Simulation summary

formula	symmetry	case	theory	remark	result
polar orthorhombic (Pca21) Hf0.5Zr0.5O2 with Ca on 6.25% of the cation sites and Ta on 12.5% of the cation sites	-	stress-free, one quasi-random Hf13Zr13Ta4Ca2O64 cell, uniform polarization reversal with oxygen crossing the cation planes, through Pbcm	r²SCAN+rVV10	not checked against measurements	polarisation switching barrier 144.0 meV per formula unit; energy of the switched state relative to the initial state, with the dopant sites unchanged 3.1 meV per formula unit; ½ΔP on switching, c-axis component 68.0 μC/cm²
Ga3AlP4	P-43m	Pt on Ga's site, an ordered alloy	r²SCAN with HSE06 band edges	spin-orbit coupling matters here, and is left out; less sure for a partly filled d or f shell; a charge may not be stable	double donor level (1+/2+) above E<sub>v</sub> 0.05 eV; double donor level (1+/2+) below E<sub>c</sub> 2.24 eV; triple acceptor level (3−/2−) above E<sub>v</sub> 2.24 eV; triple acceptor level (3−/2−) below E<sub>c</sub> 0.05 eV
amorphous SiO<sub>2</sub> with 1.4 free OH groups per square nanometre	-	reaction Si(acac)* + Hacac(g) → Si(acac)2* + H* (on O) at a top Si atom (originally bonded to 4 O), periodic surface cell, 1.45 nm² in area	ωB97M-V//r²SCAN+rVV10	not checked against measurements; a state may be metastable; another Si also takes a fifth neighbour, which the equation doesn't show; crowded by its periodic images; one patch of a glass that a learned potential made; the site is in a strained three-membered ring; the surface is metastable, as it has a lower form	reaction energy of the ligand's uptake -0.79 eV
amorphous Ga-Zn mixed oxide with a molar Ga-to-Zn ratio of 5:1	-	hydroxyl's H at interstitial H (charge +1)	r2SCAN	such values missed their lab check, which had only other elements; a learned potential made the glass; some sites include a lasting rearrangement of the glass	avg. absolute ²H QCC (C_Q, 33 sites) 0.233 MHz; ²H quadrupole coupling e²qQ/h (C_Q), smallest magnitude among 33 sites 0.111 MHz; largest ²H NMR quadrupolar coupling magnitude C_Q in a set of 33 sites 0.294 MHz; SD (1σ) of abs(C_Q) for ²H over 33 sites 0.049 MHz; mean abs(C_Q) of ²H over 24 sites where the attached O is coordinated by 2 Ga 0.230 MHz; ²H quadrupole coupling e²qQ/h (C_Q), average magnitude over the 3 sites with the H-bearing O bonded to 2 Ga and 1 Zn 0.273 MHz
bare TiO<sub>2</sub> anatase (101) surface	-	surface Ti atom (bonded to 5 O, and to F of the adsorbate; 0.8 Å below the adsorbate-free surface's top heavy atom) beside reacted SiF4 (split into F3Si (on O and Ti) and F (on Ti)), surface concentration Γ = 0.86 nm⁻²	PBEsol ΔSCF on r²SCAN+rVV10 geometries	its lab check passed, but had no case like this; other products may be lower; less sure for a transition metal in a compound	E<sub>B</sub>(Ti 2p3/2) − E<sub>B</sub>(substrate Ti 2p3/2) -0.06 eV
amorphous mixed oxide of indium, gallium and zinc in the atomic proportions 3:2:1	-	O atom (bonded to 2 Ga and 1 Zn; 3.84 Å from the defect) at interstitial H (charge -1; as a hydroxyl; nearest metals Zn at 2.4 Å, Zn at 2.6 Å, Ga at 2.7 Å, In at 2.7 Å and In at 3.0 Å)	r2SCAN	not checked against measurements; a learned potential made the glass; metals trap two of the electrons, and in HSE06 such forms are almost never as stable as charge +1; includes a lasting rearrangement of the glass; without the cell's charged background, about 0.2 eV higher per unit of positive charge; with the core hole its sign may differ	initial-state ΔBE(O 1s) vs. the O mean in the defect-free film -0.15 eV; initial-state ΔBE(O 1s) vs. the same atom without the defect -0.21 eV
3C-SiC	F-43m	diffusion of the Sb<sub>Si</sub>-V<sub>Si</sub> complex, path: the lowest for long-range travel, charge 0	r2SCAN	not checked against measurements	lowest principal value of the migration dipole tensor, P<sub>saddle</sub> − ⟨P<sub>ground</sub>⟩ with the ground state averaged over its orientations (positive when it dilates the lattice) 2.9 eV; intermediate principal value of the saddle-point elastic dipole tensor relative to the orientation-averaged ground state (positive = expansive) 17.9 eV; ΔP<sub>max</sub>, largest principal elastic dipole of the transition state after subtracting the orientation-averaged ground-state dipole (positive for dilatation of the crystal) 27.4 eV
cubic diamond (C)	-	Ge-vacancy complex (V<sub>C</sub>–Ge<sub>C</sub>), charge -1, spin 1/2, about C2h symmetry, nucleus: C with 3 C at 1.50 to 1.53 Å and 1 Ge at 2.02 Å, with the most spin, mean of 4 alike	r²SCAN on HSE06 geometries	-	N↑ − N↓ in the atom's Voronoi cell 0.181 electrons
wurtzite ZnO doped with 25% Ca on the cation sites	-	(0001)-oriented film at -2% epitaxial strain, biaxial, one Zn<sub>36</sub>Ca<sub>12</sub>O<sub>48</sub> special quasirandom structure, uniform switching through the hexagonal layered (h-BN-type) phase	r²SCAN+rVV10	this method missed its lab check; real films switch at far lower fields	intrinsic E<sub>c</sub> from the steepest slope of the path (forward) 45.2 MV/cm; intrinsic coercive field for backward switching, from the steepest slope of the energy path 44.0 MV/cm
regular Ge-O bond near the Al<sub>2</sub>O<sub>3</sub>/Ge(001) interface	-	0.1 Å into the amorphous Al2O3 from interface 1, the upper (001) face of Ge against Al2O3, total charge 0, reaction: Ge-O + H2 → Ge-H + H-O	HISS + transition-state theory with a kT/h prefactor	one path at one site in one model; not checked against measurements	log10(k<sub>f</sub>/s⁻¹) with zero-point energy correction at 125 °C 5.8; log10(k<sub>f</sub>/s⁻¹) with zero-point energy correction at 400 °C 8.9; decadic logarithm of the ZPVE-corrected rate constant of the reverse reaction in s⁻¹ at 125 °C 5.1; decadic logarithm of the ZPVE-corrected rate constant of the reverse reaction in s⁻¹ at 400 °C 8.5
Ta((CH3)3CN) adsorbed on Al-terminated Al3Ta(110) precovered with 17.2 Al per nm²	-	slab area 1.4 × 10⁻¹⁴ cm² per cell	optB88-vdW//rev-vdW-DF2	the same calculation in rev-vdW-DF2 missed its lab check on clean surfaces; the surface itself rearranges; the layer rearranges into a higher form than its reference, and a lower one may exist; an adsorbed state may be short-lived	reaction energy to form it from solid tantalum and gaseous CH<sub>4</sub>, NH<sub>3</sub> and H<sub>2</sub> 2.59 eV; change in adsorbate binding energy from the clean surface (positive = weakened, negative = strengthened) -0.24 eV
COOH on CO-precovered Mo(321) (9.0 CO/nm²)	-	slab area 1.11 × 10⁻¹⁴ cm² per cell	optB88-vdW//rev-vdW-DF2	the same calculation in rev-vdW-DF2 missed its lab check on clean surfaces; the layer rearranges into a higher form than its reference, and a lower one may exist; the layer has a lower arrangement that the search missed; the search may have missed a lower arrangement of the layer	ΔE<sub>f</sub> (vs. H<sub>2</sub>O(g), CH<sub>4</sub>(g), H<sub>2</sub>(g)) 0.72 eV; change in adsorbate binding energy from the clean surface (positive = weakened, negative = strengthened) 0.41 eV
OH-terminated m-HfO<sub>2</sub>(-111) (terminal OH: 2.3 nm⁻², bridging OH: 2.3 nm⁻²)	-	surface O atom (bonded to 3 Hf, and to In of the adsorbate; 1.4 Å below the adsorbate-free surface's top heavy atom) beside intact adsorbed InCl3, surface concentration Γ = 0.76 nm⁻²	PBEsol ΔSCF on r²SCAN+rVV10 geometries	its lab check passed, but had no case like this	binding energy E<sub>b</sub> of the oxygen 1s level with respect to the vacuum level of the surface without adsorbates (calibrated to one measured line) 535.20 eV; E<sub>B</sub>(O 1s) − E<sub>B</sub>(substrate O 1s) -0.14 eV
Cl loss from adsorbed SiHCl<sub>3</sub> to give SiHCl<sub>2</sub>* and Cl* on the Co/Si termination of CoSi(100) in the presence of preadsorbed Si (13.7 atoms nm⁻²)	-	slab area 1.17 × 10⁻¹⁴ cm² per cell	RPBE//rev-vdW-DF2	not checked against measurements	reaction energy with each species adsorbed separately -1.31 eV
protonolysis reaction MoCl<sub>5</sub>(g) + PH<sub>3</sub>(g) → Mo(PH<sub>2</sub>)Cl<sub>4</sub>(g) + HCl(g)	-	-	ωB97M-V//ωB97X-D3(BJ)	this method missed its lab check on activation energies	enthalpy of the doublet transition state relative to the separated reactants at 298 K 55.5 kJ mol⁻¹
GaSb	F-43m	recoiling Sb atom, bonded to 4 Ga, 144-atom cell at 0 K, kicked about 3° off [100], 52° from pointing at a bonded neighbour, on a line that passes 2.0 Å from the Ga atom 4.7 Å ahead, one trajectory after a recoil of 13.1 eV	r²SCAN molecular dynamics	-	time at which the potential energy reaches its maximum 232.1 fs; displacement of the primary knock-on atom from its lattice site at maximum potential energy 4.05 Å; minimum Ga–Ga distance reached in the cell 2.13 Å; minimum Ga–Sb distance reached in the cell 2.25 Å; minimum Sb–Sb distance reached in the cell 2.55 Å
HfO<sub>2</sub> (polar orthorhombic Pca2₁) doped with Ag on 6.25% of the cation sublattice and charge-balanced by vacancies on 4.69% of O sites	-	fully relaxed, one Hf<sub>30</sub>Ag<sub>2</sub>O<sub>61</sub> special quasirandom structure (SQS), single-domain, x_1 along the long axis and x_3 along P, with P referenced to fluorite	r²SCAN+rVV10	-	e33 (clamped-ion) 0.51 C/m2; internal-strain contribution to the piezoelectric constant e33 -1.33 C/m2; clamped-ion elastic stiffness constant c33 439 GPa
a shorted capacitor of tetragonal (P4mm) KNbO3 (001) between SrO-ended SrNbO3(001) electrodes	-	17 cation planes thick, ending in NbO2, cubic perovskite SrNbO3 strained to fit the film, started as one domain, polarity named as it started, planes counted from the interface that the polarization points away from	r²SCAN+rVV10	not checked against measurements; the film split into two opposed domains, so its polarization and field are only means	layer-averaged cation Bader charge (cation layer 1) 2.72 e; layer-averaged cation Bader charge (cation layer 2) 0.83 e; layer-averaged cation Bader charge (cation layer 3) 2.79 e; layer-averaged cation Bader charge (cation layer 4) 0.83 e; layer-averaged cation Bader charge (cation layer 5) 2.82 e; layer-averaged cation Bader charge (cation layer 6) 0.83 e
one Na adatom on 6% biaxially tensile-strained free-standing monolayer 1H-MoS<sub>2</sub> with two S vacancies, one on each face, as near as they can be	-	-	HSE06+rVV10 on r²SCAN+rVV10 geometries	the same calculation in r2SCAN+rVV10 missed its lab check	binding strength at the deepest site, measured from the isolated atom (positive if bound) 3.21 eV; energy at the most stable site relative to an adatom on the pristine sheet -0.65 eV
glassy Ta<sub>3</sub>N<sub>5</sub>	-	one He atom, at one cell's bottleneck, in a ring of 4 Ta and 4 N atoms, centred 1.66 Å from the nearest atom of the undisturbed glass, closest contact He to N 1.94 Å	r²SCAN on r²SCAN+rVV10 geometries	not checked against measurements; a learned potential made the glass	bottleneck energy of the easiest permeation path through the glass, relative to the permeant in vacuum 2.01 eV
reaction chd* → cyclo[CH2CHCHCHCHCH]* + H* on Rh(111) precovered with 11.9 H per nm²	-	1.01 nm² cell, chd: 1,3-cyclohexadiene	harmonic transition-state theory on RPBE//rev-vdW-DF2	any barrier to entering the layer is left out; may be too fast, as any rise to the separated fragments isn't counted	log10(reaction probability per collision from the gas) at 300 °C, site blocking by the layer ignored -9.1
regular Si-N bond near the interface of nitrided SiO<sub>2</sub> on the polar faces of 4H-SiC	-	1.2 Å into the 4H-SiC from interface 2, the C face, (000-1), of 4H-SiC against nitrided SiO2, total charge 0, reaction: Si-N + H2 → Si-H + H-N	HISS + transition-state theory with a kT/h prefactor	one path at one site in one model; not checked against measurements	log10(k<sub>f</sub>/s⁻¹) with zero-point energy correction at 125 °C -11.2; log10(k<sub>f</sub>/s⁻¹) with zero-point energy correction at 400 °C -1.1; decadic logarithm of the ZPVE-corrected rate constant of the reverse reaction in s⁻¹ at 125 °C 2.9; decadic logarithm of the ZPVE-corrected rate constant of the reverse reaction in s⁻¹ at 400 °C 7.2
Sc/W co-doped tetragonal ZrO<sub>2</sub> (P42/nmc) with 6.25% Sc and 3.12% W on the cation sites	-	unstressed, disorder represented by a single Zr<sub>29</sub>Sc<sub>2</sub>WO<sub>64</sub> quasirandom cell	PBEsol	not checked against measurements	shortest pseudocubic lattice parameter 5.067 Å; pseudocubic lattice parameter b<sub>pc</sub>, with a<sub>pc</sub> ≤ b<sub>pc</sub> ≤ c<sub>pc</sub> 5.067 Å; longest edge of the pseudocubic cell 5.170 Å
non-crystalline Ga<sub>2</sub>O<sub>3</sub>	-	Ga atom (bonded to 5 O; 3.69 Å from the defect) at an O vacancy (charge 0; the missing O was bonded to 3 Ga; nearest metals Ga at 1.6 Å, Ga at 1.8 Å, Ga at 2.1 Å, Ga at 3.1 Å and Ga at 3.3 Å)	r2SCAN	not checked against measurements; a learned potential made the glass; with the core hole its sign may differ	initial-state ΔBE(Ga 1s) vs. the Ga mean in the defect-free film 0.25 eV; initial-state ΔBE(Ga 1s) vs. the same atom without the defect 0.09 eV